Within HSE06 with spin–orbit coupling, the junction between In<sub>0.375</sub>Al<sub>0.5</sub>Ga<sub>0.125</sub>As and In<sub>0.375</sub>Ga<sub>0.625</sub>As, (001) orientation, at the in-plane lattice constant of InP is found to have a conduction band lineup (In<sub>0.375</sub>Ga<sub>0.625</sub>As measured from In<sub>0.375</sub>Al<sub>0.5</sub>Ga<sub>0.125</sub>As) of -0.497 eV, a valence band lineup (In<sub>0.375</sub>Al<sub>0.5</sub>Ga<sub>0.125</sub>As measured from In<sub>0.375</sub>Ga<sub>0.625</sub>As) of -0.277 eV, a calculated E<sub>g</sub>(In<sub>0.375</sub>Al<sub>0.5</sub>Ga<sub>0.125</sub>As) of 1.38 eV and a calculated E<sub>g</sub>(In<sub>0.375</sub>Ga<sub>0.625</sub>As) of 0.602 eV.
the junction between Al<sub>0.125</sub>Ga<sub>0.875</sub>As and Al<sub>0.125</sub>Ga<sub>0.875</sub>As<sub>0.1875</sub>P<sub>0.8125</sub>, (001) orientation, at the in-plane lattice constant of GaAs was studied in HSE06 with spin–orbit coupling, where its conduction band lineup (Al<sub>0.125</sub>Ga<sub>0.875</sub>As<sub>0.1875</sub>P<sub>0.8125</sub> measured from Al<sub>0.125</sub>Ga<sub>0.875</sub>As) equals 0.0199 eV, its valence band lineup (Al<sub>0.125</sub>Ga<sub>0.875</sub>As measured from Al<sub>0.125</sub>Ga<sub>0.875</sub>As<sub>0.1875</sub>P<sub>0.8125</sub>) equals 0.221 eV, its calculated E<sub>g</sub>(Al<sub>0.125</sub>Ga<sub>0.875</sub>As) equals 1.44 eV and its calculated E<sub>g</sub>(Al<sub>0.125</sub>Ga<sub>0.875</sub>As<sub>0.1875</sub>P<sub>0.8125</sub>) equals 1.68 eV.
the junction between SrHfO<sub>3</sub> and KTa<sub>0.25</sub>Nb<sub>0.75</sub>O<sub>3</sub>, (001) orientation, at the in-plane lattice constant of PbHfO<sub>3</sub> was studied in a dielectric-dependent hybrid with spin–orbit coupling (remark: this method failed a lab check: barrier for electrons), where its conduction band lineup (KTa<sub>0.25</sub>Nb<sub>0.75</sub>O<sub>3</sub> measured from SrHfO<sub>3</sub>) equals -2.89 eV.
the junction between Si<sub>0.75</sub>Ge<sub>0.25</sub> and Si<sub>0.875</sub>Ge<sub>0.125</sub>, (001) orientation, at the in-plane lattice constant of Si was studied in HSE06 with spin–orbit coupling, where its conduction band lineup (Si<sub>0.875</sub>Ge<sub>0.125</sub> measured from Si<sub>0.75</sub>Ge<sub>0.25</sub>) equals -0.0451 eV, its valence band lineup (Si<sub>0.75</sub>Ge<sub>0.25</sub> measured from Si<sub>0.875</sub>Ge<sub>0.125</sub>) equals 0.131 eV, its calculated E<sub>g</sub>(Si<sub>0.75</sub>Ge<sub>0.25</sub>) equals 0.935 eV and its calculated E<sub>g</sub>(Si<sub>0.875</sub>Ge<sub>0.125</sub>) equals 1.02 eV.
Within HSE06 with spin–orbit coupling, In0.25Ga0.75As0.3125Sb0.6875/In0.25Al0.125Ga0.625As0.125Sb0.875 on InAs(001) is found to have a conduction band lineup (In<sub>0.25</sub>Al<sub>0.125</sub>Ga<sub>0.625</sub>As<sub>0.125</sub>Sb<sub>0.875</sub> measured from In<sub>0.25</sub>Ga<sub>0.75</sub>As<sub>0.3125</sub>Sb<sub>0.6875</sub>) of 0.279 eV, a valence band lineup (In<sub>0.25</sub>Ga<sub>0.75</sub>As<sub>0.3125</sub>Sb<sub>0.6875</sub> measured from In<sub>0.25</sub>Al<sub>0.125</sub>Ga<sub>0.625</sub>As<sub>0.125</sub>Sb<sub>0.875</sub>) of -0.0833 eV, a calculated E<sub>g</sub>(In<sub>0.25</sub>Ga<sub>0.75</sub>As<sub>0.3125</sub>Sb<sub>0.6875</sub>) of 0.336 eV and a calculated E<sub>g</sub>(In<sub>0.25</sub>Al<sub>0.125</sub>Ga<sub>0.625</sub>As<sub>0.125</sub>Sb<sub>0.875</sub>) of 0.532 eV.
Within HSE06 with spin–orbit coupling, the junction between GaAs and AlAs<sub>0.75</sub>P<sub>0.25</sub>, (001) orientation, at the in-plane lattice constant of In<sub>0.5625</sub>Ga<sub>0.4375</sub>P is found to have a conduction band lineup (AlAs<sub>0.75</sub>P<sub>0.25</sub> measured from GaAs) of 0.00532 eV, a valence band lineup (GaAs measured from AlAs<sub>0.75</sub>P<sub>0.25</sub>) of 0.659 eV, a calculated E<sub>g</sub>(GaAs) of 1.21 eV and a calculated E<sub>g</sub>(AlAs<sub>0.75</sub>P<sub>0.25</sub>) of 1.88 eV.
Within a dielectric-dependent hybrid with spin–orbit coupling, YInO3/SrZrO3 on BiScO3(001) (remark: this method failed a lab check: barrier for electrons) is found to have a conduction band lineup (SrZrO<sub>3</sub> measured from YInO<sub>3</sub>) of 0.394 eV.
the junction between β-Ga<sub>2</sub>O<sub>3</sub> and β-Al<sub>0.5</sub>In<sub>0.25</sub>Ga<sub>1.25</sub>O<sub>3</sub>, (010) orientation, at the in-plane lattice constant of β-Ga<sub>2</sub>O<sub>3</sub> was studied in a dielectric-dependent hybrid with spin–orbit coupling, where its conduction band lineup (β-Al<sub>0.5</sub>In<sub>0.25</sub>Ga<sub>1.25</sub>O<sub>3</sub> measured from β-Ga<sub>2</sub>O<sub>3</sub>) equals 0.230 eV, its calculated E<sub>g</sub>(β-Ga<sub>2</sub>O<sub>3</sub>) equals 5.04 eV and its calculated E<sub>g</sub>(β-Al<sub>0.5</sub>In<sub>0.25</sub>Ga<sub>1.25</sub>O<sub>3</sub>) equals 5.17 eV.
Within HSE06 with spin–orbit coupling, the junction between AlAs<sub>0.6875</sub>Sb<sub>0.3125</sub> and AlAs, (001) orientation, at the in-plane lattice constant of AlAs<sub>0.6875</sub>Sb<sub>0.3125</sub> is found to have a conduction band lineup (AlAs measured from AlAs<sub>0.6875</sub>Sb<sub>0.3125</sub>) of -0.192 eV, a valence band lineup (AlAs<sub>0.6875</sub>Sb<sub>0.3125</sub> measured from AlAs) of 0.334 eV, a calculated E<sub>g</sub>(AlAs<sub>0.6875</sub>Sb<sub>0.3125</sub>) of 1.60 eV and a calculated E<sub>g</sub>(AlAs) of 1.74 eV.
Within HSE06 with spin–orbit coupling, the junction between Si and Si<sub>0.03125</sub>Ge<sub>0.96875</sub>, (001) orientation, at the in-plane lattice constant of Si<sub>0.28125</sub>Ge<sub>0.71875</sub> is found to have a conduction band lineup (Si<sub>0.03125</sub>Ge<sub>0.96875</sub> measured from Si) of 0.726 eV, a valence band lineup (Si measured from Si<sub>0.03125</sub>Ge<sub>0.96875</sub>) of -0.635 eV, a calculated E<sub>g</sub>(Si) of 0.648 eV and a calculated E<sub>g</sub>(Si<sub>0.03125</sub>Ge<sub>0.96875</sub>) of 0.740 eV.
the junction between In<sub>0.1875</sub>Al<sub>0.8125</sub>N and AlN, (0001) orientation, at the in-plane lattice constant of GaN was studied in HSE06 with spin–orbit coupling, where its conduction band lineup (AlN measured from In<sub>0.1875</sub>Al<sub>0.8125</sub>N) equals 1.09 eV, its calculated E<sub>g</sub>(In<sub>0.1875</sub>Al<sub>0.8125</sub>N) equals 3.67 eV and its calculated E<sub>g</sub>(AlN) equals 5.08 eV.
Within HSE06 with spin–orbit coupling, the junction between Mg<sub>0.125</sub>Zn<sub>0.875</sub>O and Mg<sub>0.125</sub>Cd<sub>0.125</sub>Zn<sub>0.75</sub>O, (10−10) orientation, at the in-plane lattice constant of GaN is found to have a conduction band lineup (Mg<sub>0.125</sub>Cd<sub>0.125</sub>Zn<sub>0.75</sub>O measured from Mg<sub>0.125</sub>Zn<sub>0.875</sub>O) of -0.272 eV, a calculated E<sub>g</sub>(Mg<sub>0.125</sub>Zn<sub>0.875</sub>O) of 2.74 eV and a calculated E<sub>g</sub>(Mg<sub>0.125</sub>Cd<sub>0.125</sub>Zn<sub>0.75</sub>O) of 2.41 eV.
Within a dielectric-dependent hybrid with spin–orbit coupling, the junction between KTa<sub>0.5</sub>Sb<sub>0.5</sub>O<sub>3</sub> and Sr<sub>0.5</sub>Pb<sub>0.5</sub>TiO<sub>3</sub>, (001) orientation, at the in-plane lattice constant of CaZr<sub>0.75</sub>Ti<sub>0.25</sub>O<sub>3</sub> (remark: this method failed a lab check: barrier for electrons) is found to have a conduction band lineup (Sr<sub>0.5</sub>Pb<sub>0.5</sub>TiO<sub>3</sub> measured from KTa<sub>0.5</sub>Sb<sub>0.5</sub>O<sub>3</sub>) of -0.965 eV.
the junction between Al<sub>0.0625</sub>Ga<sub>0.9375</sub>As and GaAs, (001) orientation, at the in-plane lattice constant of GaAs was studied in HSE06 with spin–orbit coupling, where its conduction band lineup (GaAs measured from Al<sub>0.0625</sub>Ga<sub>0.9375</sub>As) equals -0.0318 eV, its valence band lineup (Al<sub>0.0625</sub>Ga<sub>0.9375</sub>As measured from GaAs) equals -0.0374 eV, its calculated E<sub>g</sub>(Al<sub>0.0625</sub>Ga<sub>0.9375</sub>As) equals 1.37 eV and its calculated E<sub>g</sub>(GaAs) equals 1.30 eV.
Within HSE06 with spin–orbit coupling, Al0.0625Ga0.9375Sb/InAs on In0.0625Al0.9375Sb(001) is found to have a conduction band lineup (InAs measured from Al<sub>0.0625</sub>Ga<sub>0.9375</sub>Sb) of -0.833 eV, a valence band lineup (Al<sub>0.0625</sub>Ga<sub>0.9375</sub>Sb measured from InAs) of 0.494 eV, a calculated E<sub>g</sub>(Al<sub>0.0625</sub>Ga<sub>0.9375</sub>Sb) of 0.477 eV and a calculated E<sub>g</sub>(InAs) of 0.139 eV.
GaAs0.9375P0.0625/Al0.125Ga0.875As0.875P0.125 on GaAs(001) was studied in HSE06 with spin–orbit coupling, where its conduction band lineup (Al<sub>0.125</sub>Ga<sub>0.875</sub>As<sub>0.875</sub>P<sub>0.125</sub> measured from GaAs<sub>0.9375</sub>P<sub>0.0625</sub>) equals 0.0950 eV, its valence band lineup (GaAs<sub>0.9375</sub>P<sub>0.0625</sub> measured from Al<sub>0.125</sub>Ga<sub>0.875</sub>As<sub>0.875</sub>P<sub>0.125</sub>) equals 0.0895 eV, its calculated E<sub>g</sub>(GaAs<sub>0.9375</sub>P<sub>0.0625</sub>) equals 1.35 eV and its calculated E<sub>g</sub>(Al<sub>0.125</sub>Ga<sub>0.875</sub>As<sub>0.875</sub>P<sub>0.125</sub>) equals 1.54 eV.
the junction between GaAs<sub>0.25</sub>Sb<sub>0.75</sub> and In<sub>0.1875</sub>Al<sub>0.25</sub>Ga<sub>0.5625</sub>As<sub>0.3125</sub>Sb<sub>0.6875</sub>, (001) orientation, at the in-plane lattice constant of GaAs<sub>0.25</sub>Sb<sub>0.75</sub> was studied in HSE06 with spin–orbit coupling, where its conduction band lineup (In<sub>0.1875</sub>Al<sub>0.25</sub>Ga<sub>0.5625</sub>As<sub>0.3125</sub>Sb<sub>0.6875</sub> measured from GaAs<sub>0.25</sub>Sb<sub>0.75</sub>) equals 0.103 eV, its valence band lineup (GaAs<sub>0.25</sub>Sb<sub>0.75</sub> measured from In<sub>0.1875</sub>Al<sub>0.25</sub>Ga<sub>0.5625</sub>As<sub>0.3125</sub>Sb<sub>0.6875</sub>) equals 0.0811 eV, its calculated E<sub>g</sub>(GaAs<sub>0.25</sub>Sb<sub>0.75</sub>) equals 0.570 eV and its calculated E<sub>g</sub>(In<sub>0.1875</sub>Al<sub>0.25</sub>Ga<sub>0.5625</sub>As<sub>0.3125</sub>Sb<sub>0.6875</sub>) equals 0.755 eV.
Within HSE06 with spin–orbit coupling, the junction between Si<sub>0.5</sub>Ge<sub>0.5</sub> and Si<sub>0.75</sub>Ge<sub>0.25</sub>, (001) orientation, at the in-plane lattice constant of Si<sub>0.25</sub>Ge<sub>0.75</sub> is found to have a conduction band lineup (Si<sub>0.75</sub>Ge<sub>0.25</sub> measured from Si<sub>0.5</sub>Ge<sub>0.5</sub>) of -0.240 eV, a valence band lineup (Si<sub>0.5</sub>Ge<sub>0.5</sub> measured from Si<sub>0.75</sub>Ge<sub>0.25</sub>) of 0.118 eV, a calculated E<sub>g</sub>(Si<sub>0.5</sub>Ge<sub>0.5</sub>) of 0.826 eV and a calculated E<sub>g</sub>(Si<sub>0.75</sub>Ge<sub>0.25</sub>) of 0.704 eV.
Within HSE06 with spin–orbit coupling, the junction between Hg<sub>0.5</sub>Mg<sub>0.5</sub>S<sub>0.3125</sub>Se<sub>0.125</sub>Te<sub>0.5625</sub> and CdSe<sub>0.875</sub>Te<sub>0.125</sub>, (001) orientation, at the in-plane lattice constant of Zn<sub>0.25</sub>Mg<sub>0.75</sub>Te is found to have a conduction band lineup (CdSe<sub>0.875</sub>Te<sub>0.125</sub> measured from Hg<sub>0.5</sub>Mg<sub>0.5</sub>S<sub>0.3125</sub>Se<sub>0.125</sub>Te<sub>0.5625</sub>) of -0.152 eV, a valence band lineup (Hg<sub>0.5</sub>Mg<sub>0.5</sub>S<sub>0.3125</sub>Se<sub>0.125</sub>Te<sub>0.5625</sub> measured from CdSe<sub>0.875</sub>Te<sub>0.125</sub>) of 0.151 eV, a calculated E<sub>g</sub>(Hg<sub>0.5</sub>Mg<sub>0.5</sub>S<sub>0.3125</sub>Se<sub>0.125</sub>Te<sub>0.5625</sub>) of 1.12 eV and a calculated E<sub>g</sub>(CdSe<sub>0.875</sub>Te<sub>0.125</sub>) of 1.12 eV.
Within HSE06 with spin–orbit coupling, the junction between Al<sub>0.1875</sub>Ga<sub>0.8125</sub>N and AlN, (10−10) orientation, at the in-plane lattice constant of In<sub>0.125</sub>Al<sub>0.875</sub>N is found to have a conduction band lineup (AlN measured from Al<sub>0.1875</sub>Ga<sub>0.8125</sub>N) of 0.995 eV, a calculated E<sub>g</sub>(Al<sub>0.1875</sub>Ga<sub>0.8125</sub>N) of 3.72 eV and a calculated E<sub>g</sub>(AlN) of 5.45 eV.
Within HSE06 with spin–orbit coupling, the junction between Si<sub>0.8125</sub>Ge<sub>0.1875</sub> and Si<sub>0.0625</sub>Ge<sub>0.9375</sub>, (001) orientation, at the in-plane lattice constant of Si<sub>0.5</sub>Ge<sub>0.5</sub> is found to have a conduction band lineup (Si<sub>0.0625</sub>Ge<sub>0.9375</sub> measured from Si<sub>0.8125</sub>Ge<sub>0.1875</sub>) of 0.526 eV, a valence band lineup (Si<sub>0.8125</sub>Ge<sub>0.1875</sub> measured from Si<sub>0.0625</sub>Ge<sub>0.9375</sub>) of -0.629 eV, a calculated E<sub>g</sub>(Si<sub>0.8125</sub>Ge<sub>0.1875</sub>) of 0.846 eV and a calculated E<sub>g</sub>(Si<sub>0.0625</sub>Ge<sub>0.9375</sub>) of 0.743 eV.
Within HSE06 with spin–orbit coupling, Si/Ge on Si0.5Ge0.5(110) is found to have a conduction band lineup (Ge measured from Si) of 0.392 eV, a valence band lineup (Si measured from Ge) of -0.819 eV, a calculated E<sub>g</sub>(Si) of 0.975 eV and a calculated E<sub>g</sub>(Ge) of 0.548 eV. In the lab, the interface of Ge with Si shows a conduction band offset of 0.16 eV (Si's edge is the higher, average over several interfaces, amorphous or crystalline overlayers, photoemission). In the lab, the interface of Si with Ge shows a valence band offset of 0.74 eV (Ge's edge is the higher, (100) face, pseudomorphic, strained Ge on Si substrate; derived using calculated deformation potentials, core-level photoemission).
Within a dielectric-dependent hybrid with spin–orbit coupling, the junction between β-Al<sub>0.75</sub>Ga<sub>1.25</sub>O<sub>3</sub> and β-Al<sub>1.25</sub>In<sub>0.5</sub>Ga<sub>0.25</sub>O<sub>3</sub>, (001) orientation, at the in-plane lattice constant of β-Ga<sub>2</sub>O<sub>3</sub> is found to have a conduction band lineup (β-Al<sub>1.25</sub>In<sub>0.5</sub>Ga<sub>0.25</sub>O<sub>3</sub> measured from β-Al<sub>0.75</sub>Ga<sub>1.25</sub>O<sub>3</sub>) of -0.150 eV, a calculated E<sub>g</sub>(β-Al<sub>0.75</sub>Ga<sub>1.25</sub>O<sub>3</sub>) of 5.71 eV and a calculated E<sub>g</sub>(β-Al<sub>1.25</sub>In<sub>0.5</sub>Ga<sub>0.25</sub>O<sub>3</sub>) of 5.60 eV.
Within HSE06 with spin–orbit coupling, the junction between GaAs and AlAs, (110) orientation, at the in-plane lattice constant of AlAs is found to have a conduction band lineup (AlAs measured from GaAs) of 0.126 eV, a valence band lineup (GaAs measured from AlAs) of 0.600 eV, a calculated E<sub>g</sub>(GaAs) of 1.27 eV and a calculated E<sub>g</sub>(AlAs) of 1.99 eV. When the interface of GaAs with AlAs is measured, the conduction band offset is 0.29 eV (AlAs's edge is the higher, 300 K) and the valence band offset is 0.44 eV (GaAs's edge is the higher, 300 K).
Within HSE06 with spin–orbit coupling, the junction between Ge and Si, (001) orientation, at the in-plane lattice constant of Si<sub>0.75</sub>Ge<sub>0.25</sub> is found to have a conduction band lineup (Si measured from Ge) of -0.548 eV, a valence band lineup (Ge measured from Si) of 0.926 eV, a calculated E<sub>g</sub>(Ge) of 0.583 eV and a calculated E<sub>g</sub>(Si) of 0.961 eV. In experiments on the interface of Ge with Si, the valence band offset is 0.17 eV (in size, disordered overlayer deposited at room temperature, same for both growth sequences). In experiments on the interface of Si with Ge, the conduction band offset is 0.24 eV (in size, 298 K, n-Ge on p-Si heterojunction, capacitance-voltage).
Within HSE06 with spin–orbit coupling, the junction between AlAs<sub>0.125</sub>Sb<sub>0.875</sub> and InAs<sub>0.9375</sub>Sb<sub>0.0625</sub>, (001) orientation, at the in-plane lattice constant of InAs is found to have a conduction band lineup (InAs<sub>0.9375</sub>Sb<sub>0.0625</sub> measured from AlAs<sub>0.125</sub>Sb<sub>0.875</sub>) of -1.35 eV, a valence band lineup (AlAs<sub>0.125</sub>Sb<sub>0.875</sub> measured from InAs<sub>0.9375</sub>Sb<sub>0.0625</sub>) of 0.0657 eV, a calculated E<sub>g</sub>(AlAs<sub>0.125</sub>Sb<sub>0.875</sub>) of 1.50 eV and a calculated E<sub>g</sub>(InAs<sub>0.9375</sub>Sb<sub>0.0625</sub>) of 0.212 eV.
the junction between In<sub>0.4375</sub>Al<sub>0.5625</sub>As<sub>0.6875</sub>Sb<sub>0.3125</sub> and In<sub>0.4375</sub>Al<sub>0.5625</sub>As<sub>0.3125</sub>Sb<sub>0.6875</sub>, (001) orientation, at the in-plane lattice constant of InAs was studied in HSE06 with spin–orbit coupling, where its conduction band lineup (In<sub>0.4375</sub>Al<sub>0.5625</sub>As<sub>0.3125</sub>Sb<sub>0.6875</sub> measured from In<sub>0.4375</sub>Al<sub>0.5625</sub>As<sub>0.6875</sub>Sb<sub>0.3125</sub>) equals 0.302 eV, its valence band lineup (In<sub>0.4375</sub>Al<sub>0.5625</sub>As<sub>0.6875</sub>Sb<sub>0.3125</sub> measured from In<sub>0.4375</sub>Al<sub>0.5625</sub>As<sub>0.3125</sub>Sb<sub>0.6875</sub>) equals -0.248 eV, its calculated E<sub>g</sub>(In<sub>0.4375</sub>Al<sub>0.5625</sub>As<sub>0.6875</sub>Sb<sub>0.3125</sub>) equals 1.03 eV and its calculated E<sub>g</sub>(In<sub>0.4375</sub>Al<sub>0.5625</sub>As<sub>0.3125</sub>Sb<sub>0.6875</sub>) equals 1.08 eV.
Within HSE06 with spin–orbit coupling, the junction between ZnS<sub>0.1875</sub>Se<sub>0.8125</sub> and ZnS<sub>0.6875</sub>Se<sub>0.25</sub>Te<sub>0.0625</sub>, (001) orientation, at the in-plane lattice constant of Zn<sub>0.25</sub>Mg<sub>0.75</sub>S is found to have a conduction band lineup (ZnS<sub>0.6875</sub>Se<sub>0.25</sub>Te<sub>0.0625</sub> measured from ZnS<sub>0.1875</sub>Se<sub>0.8125</sub>) of 0.0742 eV, a valence band lineup (ZnS<sub>0.1875</sub>Se<sub>0.8125</sub> measured from ZnS<sub>0.6875</sub>Se<sub>0.25</sub>Te<sub>0.0625</sub>) of 0.0438 eV, a calculated E<sub>g</sub>(ZnS<sub>0.1875</sub>Se<sub>0.8125</sub>) of 2.46 eV and a calculated E<sub>g</sub>(ZnS<sub>0.6875</sub>Se<sub>0.25</sub>Te<sub>0.0625</sub>) of 2.58 eV.
Within HSE06 with spin–orbit coupling, the junction between Al<sub>0.9375</sub>Ga<sub>0.0625</sub>As and In<sub>0.5</sub>Al<sub>0.5</sub>As<sub>0.375</sub>P<sub>0.625</sub>, (001) orientation, at the in-plane lattice constant of In<sub>0.5</sub>Al<sub>0.5</sub>As<sub>0.375</sub>P<sub>0.625</sub> is found to have a conduction band lineup (In<sub>0.5</sub>Al<sub>0.5</sub>As<sub>0.375</sub>P<sub>0.625</sub> measured from Al<sub>0.9375</sub>Ga<sub>0.0625</sub>As) of 0.0873 eV, a valence band lineup (Al<sub>0.9375</sub>Ga<sub>0.0625</sub>As measured from In<sub>0.5</sub>Al<sub>0.5</sub>As<sub>0.375</sub>P<sub>0.625</sub>) of 0.0755 eV, a calculated E<sub>g</sub>(Al<sub>0.9375</sub>Ga<sub>0.0625</sub>As) of 1.85 eV and a calculated E<sub>g</sub>(In<sub>0.5</sub>Al<sub>0.5</sub>As<sub>0.375</sub>P<sub>0.625</sub>) of 2.02 eV.
Within HSE06 with spin–orbit coupling, In0.1875Ga0.8125Sb/In0.4375Al0.5625Sb on In0.125Al0.875Sb(001) is found to have a conduction band lineup (In<sub>0.4375</sub>Al<sub>0.5625</sub>Sb measured from In<sub>0.1875</sub>Ga<sub>0.8125</sub>Sb) of 0.641 eV, a valence band lineup (In<sub>0.1875</sub>Ga<sub>0.8125</sub>Sb measured from In<sub>0.4375</sub>Al<sub>0.5625</sub>Sb) of 0.204 eV, a calculated E<sub>g</sub>(In<sub>0.1875</sub>Ga<sub>0.8125</sub>Sb) of 0.327 eV and a calculated E<sub>g</sub>(In<sub>0.4375</sub>Al<sub>0.5625</sub>Sb) of 1.17 eV.
Within a dielectric-dependent hybrid with spin–orbit coupling, the junction between LaAl<sub>0.75</sub>Lu<sub>0.25</sub>O<sub>3</sub> and NaNb<sub>0.75</sub>Sb<sub>0.25</sub>O<sub>3</sub>, (001) orientation, at the in-plane lattice constant of SrTiO<sub>3</sub> (remark: this method failed a lab check: barrier for electrons) is found to have a conduction band lineup (NaNb<sub>0.75</sub>Sb<sub>0.25</sub>O<sub>3</sub> measured from LaAl<sub>0.75</sub>Lu<sub>0.25</sub>O<sub>3</sub>) of -2.59 eV.
the junction between Al<sub>0.25</sub>Ga<sub>0.75</sub>Sb and InAs, (001) orientation, at the in-plane lattice constant of AlAs<sub>0.125</sub>Sb<sub>0.875</sub> was studied in HSE06 with spin–orbit coupling, where its conduction band lineup (InAs measured from Al<sub>0.25</sub>Ga<sub>0.75</sub>Sb) equals -1.10 eV, its valence band lineup (Al<sub>0.25</sub>Ga<sub>0.75</sub>Sb measured from InAs) equals 0.485 eV, its calculated E<sub>g</sub>(Al<sub>0.25</sub>Ga<sub>0.75</sub>Sb) equals 0.885 eV and its calculated E<sub>g</sub>(InAs) equals 0.274 eV.